First-principles data

Q: What does HSE06 with independent particles give for ZnS2 (space group Pa-3) (wavelength: 193)?
A: The linear absorption coefficient at a wavelength of 193 nm from HSE06 hybrid-functional bands is 112.50 per μm and the independent-particle optical dielectric constant from the HSE06 band structure is 6.61.

Q: What does HSE06 with independent particles give for ZnS (space group P6₃/mmc) (wavelength: 193)?
A: The linear absorption coefficient at a wavelength of 193 nm from HSE06 hybrid-functional bands is 114.29 per μm and the independent-particle optical dielectric constant from the HSE06 band structure is 5.20.
When ZnS (zincblende, F-43m) is measured, the electronic permittivity is 5.14.

Q: What does HSE06 with independent particles give for LuBi₃O₆ (space group Pc) (wavelength: 193)?
A: The linear absorption coefficient at a wavelength of 193 nm from HSE06 hybrid-functional bands is 83.40 per μm, the independent-particle optical dielectric constant from the HSE06 band structure is 5.21 and the HSE06 Abbe number is 18.8.

Q: What does HSE06 with independent particles give for YAuO₂ (space group P2/c) (wavelength: 193)?
A: The linear absorption coefficient at a wavelength of 193 nm from HSE06 hybrid-functional bands is 64.59 per μm and the independent-particle optical dielectric constant from the HSE06 band structure is 5.22.

Task: estimate the HSE06 with independent particles result for Nb₃O₇F (space group Pmmn) (wavelength: 193).
Answer: linear absorption coefficient at a wavelength of 193 nm from HSE06 hybrid-functional bands 69.71 per μm, independent-particle optical dielectric constant from the HSE06 band structure 4.41 and HSE06 Abbe number 29.9

Q: What does HSE06 with independent particles give for TaON (space group I4₁md) (wavelength: 193)?
A: The linear absorption coefficient at a wavelength of 193 nm from HSE06 hybrid-functional bands is 109.22 per μm, the independent-particle optical dielectric constant from the HSE06 band structure is 5.76 and the HSE06 Abbe number is 14.7.

Task: estimate the HSE06 with independent particles result for Hf₂IrCuGe₂ (space group I4̄2d) (wavelength: 193).
Answer: linear absorption coefficient at a wavelength of 193 nm from HSE06 hybrid-functional bands 155.29 per μm and independent-particle optical dielectric constant from the HSE06 band structure 16.49

Q: What does HSE06 with independent particles give for MgMo₂S₄ (space group P1̄) (wavelength: 193)?
A: The linear absorption coefficient at a wavelength of 193 nm from HSE06 hybrid-functional bands is 128.81 per μm and the independent-particle optical dielectric constant from the HSE06 band structure is 10.97.

Q: What does HSE06 with independent particles give for Al₄GeSiTe₂ (space group I4̄2m) (wavelength: 193)?
A: The linear absorption coefficient at a wavelength of 193 nm from HSE06 hybrid-functional bands is 161.62 per μm and the independent-particle optical dielectric constant from the HSE06 band structure is 9.17.